| compound | symmetry | method | remark | K/μ | longitudinal sound velocity [km s⁻¹] | transverse speed of sound [km s⁻¹] | Debye velocity [km s⁻¹] | Debye temperature [K] | lower limit of lattice thermal conductivity [W m⁻¹ K⁻¹] |
|---|---|---|---|---|---|---|---|---|---|
| tetragonal intermetallic Hf3Pt12Ga | P4/mmm | r2SCAN meta-GGA | metallic, and in good metals electrons carry most of the heat | 2.47 | 4.42 | 2.26 | 2.54 | 301 | 0.79 |
| orthorhombic calcium nickel gallium carbide Ca2Ni2GaC | Immm | r2SCAN meta-GGA | metallic, and in good metals electrons carry most of the heat | 2.14 | 5.56 | 2.98 | 3.33 | 380 | 0.94 |
| monoclinic Ti2Nb4C3S3 | C2/c | r2SCAN meta-GGA | metallic, and in good metals electrons carry most of the heat | 1.58 | 7.60 | 4.45 | 4.93 | 619 | 1.6 |
| tetragonal calcium platinum silicide Ca2Pt5Si2 | P4/mmm | r2SCAN meta-GGA | metallic, and in good metals electrons carry most of the heat | 2.34 | 4.33 | 2.26 | 2.53 | 292 | 0.74 |